Simulation summary

isolated Cu atom on a WS2 monolayer under 3% in-plane biaxial tensile strain
functional: r2SCAN+rVV10
remark: this method missed its lab check on barriers
lowest-barrier direction's hop activation energy: 0.287 eV